Simulation summary

Q: What does HSE06 with spin–orbit coupling give for holes in cadmium zinc telluride CdZnTe2 [Cm, no. 8]?
A: The highest power factor over relaxation time (with a coefficient of at least 100 microvolt per K, 300 K) is 4.8 ×10¹⁰ W/(m K² s).

Q: What does r2SCAN with spin–orbit coupling give for electrons in orthorhombic AgO3Ta [Cmcm, no. 63]?
A: The highest power factor over relaxation time (300 K) is 25 ×10¹⁰ W/(m K² s), the highest power factor over relaxation time (600 K) is 63 ×10¹⁰ W/(m K² s) and the highest power factor over relaxation time (900 K) is 97 ×10¹⁰ W/(m K² s).

Task: estimate the HSE06 with spin–orbit coupling result for holes in wurtzite GaSb [P63mc].
Answer: highest power factor over relaxation time (with a coefficient of at least 100 microvolt per K, 300 K) 2.1 ×10¹⁰ W/(m K² s)

Task: estimate the HSE06 with spin–orbit coupling result for electrons in löllingite-type As2Ru.
Answer: highest power factor over relaxation time (300 K) 7.9 ×10¹⁰ W/(m K² s), highest power factor over relaxation time (600 K) 22 ×10¹⁰ W/(m K² s) and highest power factor over relaxation time (900 K) 51 ×10¹⁰ W/(m K² s)

Task: estimate the r2SCAN with spin–orbit coupling result for electrons in zirconium palladium bismuth antimonide Zr3Pd4Bi2Sb2 [I-42m, no. 121] (remark: The undoped crystal's own electrons and holes change the coefficient by 10 μV/K or more up to 10¹⁸ per cm³ at 600 K and up to 10¹⁹ at 900 K, and the second set's often at heavier doping and lower temperature too. Those values hang on the gap, and on giving electrons and holes the same relaxation time. HSE06 gives these bands a gap of 0.58 eV).
Answer: highest power factor over relaxation time (with a coefficient of at least 100 microvolt per K, 300 K) 2.6 ×10¹⁰ W/(m K² s)

Q: What does r2SCAN with spin–orbit coupling give for electrons in gallium aluminum nitride GaAl7N8 [Cm, no. 8]?
A: The highest power factor over relaxation time (300 K) is 2.3 ×10¹⁰ W/(m K² s), the highest power factor over relaxation time (600 K) is 6.2 ×10¹⁰ W/(m K² s) and the highest power factor over relaxation time (900 K) is 11 ×10¹⁰ W/(m K² s).

Task: estimate the HSE06 with spin–orbit coupling result for holes in CsBrF6 [R-3] (remark: The holes are so heavy that they may hop rather than move in bands, which the calculation assumes).
Answer: highest power factor over relaxation time (300 K) 9.2 ×10¹⁰ W/(m K² s), highest power factor over relaxation time (600 K) 7.2 ×10¹⁰ W/(m K² s) and highest power factor over relaxation time (900 K) 5.5 ×10¹⁰ W/(m K² s)

Q: What does HSE06 with spin–orbit coupling give for electrons in Ba3CaGe2 [Ibam]?
A: The highest power factor over relaxation time (with a coefficient of at least 100 microvolt per K, 300 K) is 2.6 ×10¹⁰ W/(m K² s), the highest power factor over relaxation time (with a coefficient of at least 100 microvolt per K, 600 K) is 6.8 ×10¹⁰ W/(m K² s) and the highest power factor over relaxation time (with a coefficient of at least 100 microvolt per K, 900 K) is 25 ×10¹⁰ W/(m K² s).

Task: estimate the HSE06 with spin–orbit coupling result for holes in ruarsite (RuAsS) [P21/c].
Answer: highest power factor over relaxation time (300 K) 23 ×10¹⁰ W/(m K² s), highest power factor over relaxation time (600 K) 54 ×10¹⁰ W/(m K² s) and highest power factor over relaxation time (900 K) 72 ×10¹⁰ W/(m K² s)

Task: estimate the r2SCAN with spin–orbit coupling result for holes in chalcopyrite N2SiZn.
Answer: highest power factor over relaxation time (300 K) 18 ×10¹⁰ W/(m K² s), highest power factor over relaxation time (600 K) 47 ×10¹⁰ W/(m K² s) and highest power factor over relaxation time (900 K) 59 ×10¹⁰ W/(m K² s)

Q: What does r2SCAN with spin–orbit coupling give for holes in gallium aluminum arsenide Ga7AlAs8 [F-43m, no. 216]?
A: The highest power factor over relaxation time (with a coefficient of at least 100 microvolt per K, 300 K) is 6.5 ×10¹⁰ W/(m K² s) and the highest power factor over relaxation time (with a coefficient of at least 100 microvolt per K, 600 K) is 30 ×10¹⁰ W/(m K² s).

Task: estimate the HSE06 with spin–orbit coupling result for electrons in Ga2TiO5 [Cmcm].
Answer: highest power factor over relaxation time (300 K) 5.2 ×10¹⁰ W/(m K² s), highest power factor over relaxation time (600 K) 17 ×10¹⁰ W/(m K² s) and highest power factor over relaxation time (900 K) 28 ×10¹⁰ W/(m K² s)